GFN1-xTB (tight binding) predicts that Ga4As3Sb (Cm) (+1.5% biaxial strain in the (001) plane, other dimensions held) has an E(ε) − E(0) of 4.411 meV atom⁻¹ and a mean in-plane stress σ∥ (positive = tensile) of 1.792 GPa.
PET-OMat-S (machine-learned potential) predicts that ZnCo (No. 221) has a G_Hill of 55.55 GPa, an E_Hill of 148.6 GPa, an elastic modulus C11 of 171.5 GPa, an elastic modulus C12 of 142.4 GPa, an elastic modulus C44 of 123.9 GPa and a Poisson's ratio νH in the Hill approximation of 0.337.